Simulation summary

When the reaction HCl(g) → Cl(surface) + 1/2 H2(g) on initially clean AlN(10-10) after adsorption of 13.0 Cl atoms per nm² (0.93 nm² supercell) is calculated with HSE06//r²SCAN+rVV10 (remark: not checked against measurements; a rebuilt layer, which a real surface needn't reach), the mean reaction energy (from zero up to this coverage) is -0.09 eV.
When the reaction H2O(g) → O(surface) + H2(g) on O adsorbed on clean Al(100), coverage 18.9 nm⁻² (1.27 nm² supercell) is calculated with r²SCAN+rVV10 (remark: this method missed its lab check; a rebuilt layer, which a real surface needn't reach), the mean reaction energy (from zero up to this coverage) is -2.67 eV.